| formula | space group | system | theory | result |
|---|---|---|---|---|
| Ge5Si7 | Cm | under biaxial strain of +1% in the (001) plane | GLLB-SC | computed bandgap 0.71 eV |
| SiPb | I-4m2 | - | DFT-PBE | formation energy from the elements 0.57 eV/atom |